Simulation summary

## Hg$_4$BeS$_4$Se [R3m]
PBEsol results
energy of formation: -0.29 eV per atom